{"formula": "EuMg3SiN4", "sg": "I4_1/a", "xc": "r²SCAN", "average Bader volume per Eu atom [Å^3]": 18.4, "average Bader volume per Mg atom [Å^3]": 5.2, "average Bader volume per Si atom [Å^3]": 3.4, "average Bader volume per N atom [Å^3]": 18.6}
{"formula": "ScZr2Ru2", "sg": "Cmcm", "xc": "r²SCAN", "imaginary part of the interband dielectric function at 3 eV": 18, "imaginary part of the interband dielectric function at 5 eV": 12}
{"formula": "BaZnPb", "sg": "P6_3/mmc", "xc": "r²SCAN", "Ba-site V_zz [×10²¹ V/m²]": -1.00, "barium electric field gradient (EFG) asymmetry parameter": 0.00, "absolute value of the nuclear quadrupole coupling constant of barium [MHz]": 5.73, "max. NQR freq. (Ba) [MHz]": 2.87, "Zn-site V_zz [×10²¹ V/m²]": 8.08, "zinc electric field gradient (EFG) asymmetry parameter": 0.00}
{"formula": "La6Ni2Pd", "sg": "Immm", "xc": "r²SCAN", "resistivity–mean free path product along the worst axis [×10⁻¹⁶ Ω m²]": 53.9}
{"formula": "TlPuV2O8", "sg": "C2/m", "xc": "r2SCAN+U", "net spin moment [μ_B/atom]": 0.25}
{"formula": "Cs2NaAcI6", "sg": "Fm-3m", "xc": "r2SCAN+rVV10", "max. NQR freq. (I) [MHz]": 31.0}
{"formula": "Ce2PO2", "sg": "P-3m1", "xc": "r²SCAN", "V/N [Å3/atom]": 18.3}
{"formula": "RhZn7", "sg": "Fm-3m", "xc": "r²SCAN", "modulus of rigidity (G) [GPa]": 45.2, "tensile modulus [GPa]": 121, "Poisson ratio": 0.34, "ρ [g/cm^3]": 8.49, "bulk modulus −V(∂P/∂V) [GPa]": 124, "universal anisotropic index": 1.5}
{"formula": "ScPuI4", "sg": "P2/m", "xc": "r2SCAN+rVV10", "V/N [Å3/atom]": 36.8}
{"formula": "C10H8Cl3NOS", "sg": "P-1", "xc": "HSE", "computed direct band gap [eV]": 4.39, "bandgap calculated with spin–orbit coupling (SOC) [eV]": 4.39}
{"formula": "ErTiGe", "sg": "P4/nmm", "xc": "r²SCAN", "ε′(633 nm)": 11, "imaginary permittivity ε″ at 633 nm": 17}
{"formula": "FeAuSb6", "sg": "C2/m", "xc": "HSE", "maximum magnitude of the atomic-sphere moment μ(Fe) [μB]": 1.34}
{"formula": "La3Pt8Sb", "sg": "R3m", "xc": "r²SCAN", "absorption cross section per unit volume of a small sphere in water from 400 to 700 nm [μm²/μm³]": 12, "absorption cross section per unit volume of a small sphere in water from 700 to 1350 nm [μm²/μm³]": 5.2}
{"formula": "Ba3Pd2Sb3", "sg": "Cmcm", "xc": "r2SCAN+rVV10", "average Bader volume per Ba atom [Å^3]": 28.9, "average Bader volume per Pd atom [Å^3]": 25.1, "average Bader volume per Sb atom [Å^3]": 35.5}
{"formula": "ZrAu2Zn6", "sg": "C2/m", "xc": "r²SCAN", "modulus of rigidity (G) [GPa]": 33.6, "tensile modulus [GPa]": 90.7, "Poisson ratio": 0.35, "ρ [g/cm^3]": 10.3, "bulk modulus −V(∂P/∂V) [GPa]": 98.5, "universal anisotropic index": 1.8}
{"formula": "ZrCoRhGa", "sg": "F-43m", "xc": "r²SCAN", "imaginary part of the interband dielectric function at 0.5 eV": 40, "imaginary part of the interband dielectric function at 0.75 eV": 24, "imaginary part of the interband dielectric function at 1 eV": 18, "imaginary part of the interband dielectric function at 1.25 eV": 17, "imaginary part of the interband dielectric function at 1.5 eV": 16, "imaginary part of the interband dielectric function at 2 eV": 15}
{"formula": "LaAcO2Te", "sg": "I4mm", "xc": "HSE", "computed band-gap energy [eV]": 2.88}
{"formula": "SrAg6Al2", "sg": "P4/mmm", "xc": "r²SCAN", "ε′(633 nm)": -17, "imaginary permittivity ε″ at 633 nm": 11}
{"formula": "C12H12N10NiO4S2", "sg": "P-1", "xc": "r2SCAN+rVV10", "absolute value of the nuclear quadrupole coupling constant of sulfur [MHz]": 35.9, "max. NQR freq. (S) [MHz]": 18.0}
{"formula": "CsLuAgTe3", "sg": "Cmcm", "xc": "r2SCAN+rVV10", "ε′(633 nm)": 3.6, "imaginary permittivity ε″ at 633 nm": 0.77}
{"formula": "La2Rh2Cu", "sg": "Immm", "xc": "r²SCAN", "number of electrons in occupied 3d states per Cu atom": 9.7, "E_F-referenced center of mass of the occupied Cu 3d partial DOS [eV]": -2.92}
{"formula": "Li2C2O4", "sg": "P2_1/c", "xc": "r²SCAN", "closest C–O contact distance [Å]": 1.25, "closest Li–O contact distance [Å]": 1.94}
{"formula": "Sc4Pt2Al", "sg": "R-3m", "xc": "r²SCAN", "second-order elastic constant C11 [GPa]": 158, "second-order elastic constant C12 [GPa]": 102, "second-order elastic constant C13 [GPa]": 72.0, "second-order elastic constant C33 [GPa]": 166, "second-order elastic constant C44 [GPa]": 48.7, "second-order elastic constant C14 [GPa]": -0.8}
{"formula": "Y6PdSe5", "sg": "C2/m", "xc": "r²SCAN", "second-order elastic constant C46 [GPa]": 16.8}